DFT results

r²SCAN run on W (space group Im-3m), free-standing (110) slab, 0.67 nm thick,, 3 atomic planes, ordered array of 7 O adatoms per nm² on the upper surface finished: height of O above the film's highest atom = 1.16 Å, shortest distance from adsorbed O to W = 2.00 Å
r²SCAN run on NiSi (space group Pnma), free-standing 1.17 nm thick (010) film, 7 atomic layers, with 3.5 O atoms/nm² adsorbed in an ordered layer on the top face finished: height of O above the film's highest atom = 0.97 Å, shortest distance from adsorbed O to Si = 1.71 Å
r²SCAN run on RuAl (space group Pm-3m), free-standing 0.63 nm thick (110) film, 3 atomic layers, with 7.9 O atoms/nm² adsorbed in an ordered layer on the top face (remark: magnetic here, unlike the bulk, perhaps spuriously) finished: height of O above the film's highest atom = 0.89 Å, shortest distance from adsorbed O to Al = 1.80 Å, shortest distance from adsorbed O to Ru = 2.18 Å
r²SCAN run on Ru (space group P63/mmc), free-standing (0001) slab, 1.07 nm thick,, 5 atomic planes, ordered array of 7.9 O adatoms per nm² on the upper surface finished: height of O above the film's highest atom = 1.16 Å, shortest distance from adsorbed O to Ru = 1.98 Å
r²SCAN run on Cu (space group Fm-3m), free-standing (100) slab, 1.07 nm thick,, 6 atomic planes, ordered array of 7.8 O adatoms per nm² on the upper surface finished: height of O above the film's highest atom = 0.70 Å, shortest distance from adsorbed O to Cu = 1.92 Å
r²SCAN run on Al3Sc (space group Pm-3m), free-standing 1.18 nm thick (111) film, 5 atomic layers, with 3.5 O atoms/nm² adsorbed in an ordered layer on the top face finished: height of O above the film's highest atom = 0.78 Å, shortest distance from adsorbed O to Al = 1.82 Å, shortest distance from adsorbed O to Sc = 2.04 Å
r²SCAN run on Rh (space group Fm-3m), free-standing (110) slab, 1.21 nm thick,, 9 atomic planes, ordered array of 9.8 O adatoms per nm² on the upper surface (remark: magnetic here, unlike the bulk, perhaps spuriously) finished: height of O above the film's highest atom = 1.34 Å, shortest distance from adsorbed O to Rh = 1.90 Å
r²SCAN run on CoSi2 (space group Fm-3m), free-standing (111) slab, 3.07 nm thick,, 30 atomic planes, both surfaces ending in Si 0.77 Å above the adjacent Co plane as cut, ordered O overlayer adsorbed on the upper surface at a coverage of 8.2 atoms nm⁻² finished: height of O above the film's highest atom = 1.01 Å, shortest distance from adsorbed O to Si = 1.60 Å